compound; case; method; remark; 298 K reaction enthalpy [eV]
reaction Ru(acac)3(g) + 57/2 O3(g) → Ru(s) + 9 CO2(g) + 6 CO(g) + 57/2 O2(g) + 21/2 H2O(g); acac: acetylacetonate; ωB97M(2) with measured sublimation enthalpies; the same calculation in ωB97M-V missed its lab check; -110.26
deposition of solid Mo from gaseous Mo(CH2CHCHCH2)3 and CH3OH by Mo(CH2CHCHCH2)3 + 3 CH3OH → Mo + 6 C2H4 + 3 HCHO, with all other species gaseous; -; CCSD(T) with measured sublimation enthalpies; -; 2.38